First-principles data

HSE06 run on β-Ga2O3, lithium-on-gallium substitution next to a nitrogen-on-oxygen substitution, charge +2, spin 1/2, on the Ga site with 4 O at a mean 1.84 Å and the O site with 3 Ga at a mean 1.87 Å, about C1 symmetry, nucleus: Li with 4 O at 1.73 to 2.12 Å, 1 N at 2.15 Å and 1 Ga at 2.42 Å, part of the defect, 2.15 Å from the atom with the most spin finished: a_iso(⁷Li) = -6.24 MHz, axial component b of the ⁷Li hyperfine tensor (A∥ = A_iso + 2b) = 2.29 MHz, quadrupole coupling constant χ(⁷Li) = 0.25 MHz, η_EFG = 0.65, local spin population from Voronoi analysis = 0.017 electrons, local s-channel spin population (PAW-sphere projection) = -0.001 electrons